Calculated properties

At the WC level, Ca2LaS3 (P-3m1) shows a density of states within about 0.2 eV of the Fermi level of 0.266 states/eV per atom. According to DFT (LDA), Cd2SSe (I41/amd) (-1.5% biaxial strain parallel to (001)) has a density of states within about 0.2 eV of the Fermi level of 0.262 states/eV per atom, an energy relative to the unstrained cell of 4.834 meV/atom and a mean in-plane stress, positive in tension of -2.599 GPa. According to LDA+U, FeTaF6 (Fm-3m) has a density of states within about 0.2 eV of the Fermi level of 0.594 states/eV per atom, a spin polarisation near the Fermi level of -99.97 % and a largest spin moment on one atom of 3.614 μB. According to AM05, TaWTiRu (F-43m) (lattice fixed to that of TaWMoRu) has a density of states within about 0.2 eV of the Fermi level of 0.551 states/eV per atom and a mean Fermi velocity of 4.658 10⁵ m/s. At the DFT (LDA) level, NiAg8 (I4/mmm) shows a density of states within about 0.2 eV of the Fermi level of 0.342 states/eV per atom. At the MS-PBEl level, Rb2ZnF6 (Fm-3m) (remark: doubtful: a missing or small moment may come from starting with too little spin, or none) shows a density of states within about 0.2 eV of the Fermi level of 1.137 states/eV per atom. At the DFT (LDA) level, SiGeS2Se2 (P-3m1) shows a density of states within about 0.2 eV of the Fermi level of 0.200 states/eV per atom. According to MS-PBEl, VTaAl6 (P4/mmm) (remark: doubtful: the average over energy may be far from the value at the Fermi level itself, and can even change the other way) has a density of states within about 0.2 eV of the Fermi level of 0.159 states/eV per atom. According to LDA (VWN), MnRh2Al3 (P4/mmm) (-1.5% biaxial strain parallel to (001)) has a density of states within about 0.2 eV of the Fermi level of 0.331 states/eV per atom, a spin polarisation near the Fermi level of -12.21 % and a largest spin moment on one atom of 2.271 μB. According to mBEEF, TaRh2Ga (I4/mmm) has a density of states within about 0.2 eV of the Fermi level of 0.311 states/eV per atom and a mean Fermi velocity of 3.398 10⁵ m/s. At the rSCAN level, ScW (P4/nmm) shows a density of states within about 0.2 eV of the Fermi level of 0.731 states/eV per atom and a mean Fermi velocity of 3.363 10⁵ m/s. At the DFT-PBEsol level, La2IrGaSb (P4/mmm) shows a density of states within about 0.2 eV of the Fermi level of 0.505 states/eV per atom, a shear modulus (Hill average) of 26.50 GPa, a Young's modulus (Hill average) of 70.95 GPa, an elastic constant C11 of 113.4 GPa, an elastic constant C12 of 62.05 GPa and an elastic constant C13 of 25.88 GPa. According to vdW-DF3-opt1, Sc3Pd2Cu (P4/mmm) (remark: doubtful: the average over energy may be far from the value at the Fermi level itself, and can even change the other way) has a density of states within about 0.2 eV of the Fermi level of 0.753 states/eV per atom. At the r²SCAN-L level, TaNi2Si2 (I4/mmm) (at 10 GPa) shows a density of states within about 0.2 eV of the Fermi level of 0.484 states/eV per atom. According to DFT (LDA), NiCuZnAl (F-43m) has a density of states within about 0.2 eV of the Fermi level of 0.316 states/eV per atom and a mean Fermi velocity of 9.541 10⁵ m/s. According to DFT-PBEsol, Ba2V2Se2OF2 (I4/mmm) (uniaxially strained by +1.5% along [100], zero transverse strain) (remark: not the ground state) has a density of states within about 0.2 eV of the Fermi level of 0.473 states/eV per atom, a spin polarisation near the Fermi level of 18.63 %, a largest spin moment on one atom of 1.071 μB, an energy relative to the unstrained cell of 1.776 meV/atom and a uniaxial stress, positive in tension of 2.148 GPa.